Computed values

hybrid DFT (HSE06) gives H_i–La_Al in alpha-Al2O3 (lowest-energy structure taken separately for each charge) (remark: not checked against measurements) a transition level above the valence band top at a hydrostatic volume change of -1.5% (+1/-1) of 5.686 eV, a transition level above the valence band top at a hydrostatic volume change of +1.5% (+1/-1) of 5.620 eV, a transition level above the valence band top at -2% biaxial strain in the (001) plane (+1/-1) of 5.804 eV, a transition level above the valence band top at +2% biaxial strain in the (001) plane (+1/-1) of 5.279 eV, a transition level above the valence band top at -1% strain under uniaxial stress along [100] in the most favourable orientation (+1/-1) of 5.654 eV and a transition level above the valence band top at +1% strain under uniaxial stress along [100] in the most favourable orientation (+1/-1) of 5.553 eV. hybrid DFT (HSE06) predicts that vanadium (V, which isn't a vacancy) on Si's site next to interstitial C in 4H-SiC (P63mc) (in its lowest form at each charge) (remark: not checked against measurements) has a transition level above the valence band top at a hydrostatic volume change of -1.5% (0/-1) of 2.018 eV, a transition level above the valence band top at a hydrostatic volume change of +1.5% (0/-1) of 2.014 eV, a transition level above the valence band top at +2% biaxial strain in the (001) plane (0/-1) of 2.493 eV, a transition level above the valence band top at -1% strain under uniaxial stress along [100] in the most favourable orientation (0/-1) of 1.940 eV and a transition level above the valence band top at +1% strain under uniaxial stress along [100] in the most favourable orientation (0/-1) of 2.153 eV.